First-principles data

Compound, Space group, System, Theory, Remark, Result
Ni₄PtSi₁₀, Immm, -, PET-OMat-S (machine-learned potential), -, energy of formation -0.36 eV/atom
Pb₅SSe₄, R3̄m, -, PBE, doubtful, mean electron mass 0.13 m_e
Ge₃Mo₁₀Si₃, Fmm2, "-3.6% strain along [100], no Poisson relaxation", PBE, -, mean distance to the nearest neighbour 2.512 Å; shortest distance from Si to its first shell of neighbours 2.525 Å; longest distance from Si to its first shell of neighbours 2.742 Å
Pb₄SSeTe₂, C2/m, -, PBE, -, density 7.818 g/cm³; mean distance to the nearest neighbour 3.106 Å; lattice constant a 14.85 Å; lattice constant b 4.477 Å; lattice constant c 7.754 Å; β of the conventional cell 100.0 °
Mo₂S₂SeTe, P3m1, +1% strain applied along the [0001] axis, PBE+D3(BJ), -, mean transverse strain -0.049 %
Se₄SnTa, P3̄m1, -, PBE+D3(BJ), -, lattice constant a 3.648 Å; lattice constant c 12.15 Å; density 7.302 g/cm³; mean distance to the nearest neighbour 2.656 Å; shortest distance from Se to its first shell of neighbours 2.632 Å; longest distance from Se to its first shell of neighbours 2.681 Å
YCo5, P6/mmm, "-1.5% biaxial strain in the (0001) plane, other dimensions held", PBEsol, -, theoretical band gap 0.00 eV
Si₂TaTi, R3̄m, biaxially strained by -2% in the (0001) plane, RPBE, -, density of states within about 0.2 eV of the Fermi level 0.569 states/eV per atom; mean Fermi velocity 4.225 10⁵ m/s